Computed values

monoclinic Ge2BiSb3Te8 [Cm] by DFT (LDA) (remark: doubtful: it includes the strain energy of another functional's geometry) -> ΔH_mix relative to GeSb2Te4 (R3m) and GeBi2Te4 (R3m) 0.984 meV atom⁻¹
monoclinic GeBiSbTe4 [Cm] by LC-ωPBE (remark: doubtful: it includes the strain energy of another functional's geometry) -> ΔH_mix relative to GeSb2Te4 (R3m) and GeBi2Te4 (R3m) -7.747 meV atom⁻¹